DFT results

compound; symmetry; case; functional; surface energy per unit area [J/m²]
Fe3Ni; P4/mmm; (221) surface; DFT-r2SCAN; 2.55
SmMoRuSi2(116) surface; I-4m2; -; DFT-PBEsol; 1.79
HfNbC2(10-14) surface; R-3m; -; DFT-r2SCAN; 1.67
ZrOS (zirconium oxysulfide); P213; (111) slab; DFT-r2SCAN; 0.86